hexagonal Gd₃Sc₃Pd₂Pt (space group P6̄2m, No. 189) by r2SCAN meta-GGA -> mass per unit volume 8.08 g cm⁻³, E_compound − E_competing phases 30 meV/atom, cohesive energy 4.95 eV atom⁻¹, N(EF) 0.81 per eV per atom
tetragonal CuBeBr₃ (space group P4₂/mnm, No. 136) by r2SCAN+rVV10 -> mass per unit volume 4.31 g cm⁻³, E_compound − E_competing phases 20 meV/atom, cohesive energy 3.30 eV atom⁻¹
CsRbNb2N4 (space group Pbca) by r2SCAN meta-GGA -> mass per unit volume 4.73 g cm⁻³, E_compound − E_competing phases 3 meV/atom, cohesive energy 5.18 eV atom⁻¹
orthorhombic CoGe (space group Pnma, No. 62) by r2SCAN meta-GGA -> mass per unit volume 8.37 g cm⁻³, E_compound − E_competing phases -84 meV/atom, cohesive energy 4.41 eV atom⁻¹ [experiment: CoGe (Ni3Sn4 type, C2/m): density = 8.24 g/cm³ (pycnometric)]
trigonal La₂TeBr₂ (space group P3̄m1, No. 164) by vdW-DF3-opt2 -> mass per unit volume 5.57 g cm⁻³, N(EF) 0.575 per eV per atom
rhombohedral Ca₃Au₄ (space group R3̄, No. 148) by DFT (PBE) -> mass per unit volume 9.04 g cm⁻³, E_compound − E_competing phases -14 meV/atom, cohesive energy 3.35 eV atom⁻¹, N(EF) 0.39 per eV per atom
tetragonal B₂AsP (space group I4̄2d, No. 122) by r2SCAN+rVV10 -> mass per unit volume 4.21 g cm⁻³, E_compound − E_competing phases 9 meV/atom, cohesive energy 5.11 eV atom⁻¹
hexagonal KBr₂F (space group P6̄m2, No. 187) by r2SCAN meta-GGA -> mass per unit volume 2.87 g cm⁻³, E_compound − E_competing phases 26 meV/atom